Simulation summary

Formula & System & Method & Remark & Isotropic ¹⁴N hyperfine coupling a [MHz] & Axial ¹⁴N hyperfine coupling b (A∥ = a + 2b) [MHz] & Quadrupole coupling eQVzz/h of ¹⁴N [MHz] & Net spin on the atom (in its Voronoi cell) [electrons] \\
\hline
beta-silicon nitride & platinum in an interstitial position, charge -1, spin 1/2, about C3h symmetry, nucleus: N with 3 Si at 1.73 to 1.74 Å, 5.42 Å from the atom with the most spin, mean of 6 alike & DD-PBE0 on HSE06 geometries & this charge is never the stable one & 0.95 & 0.11 & -2.42 & 0.002 \\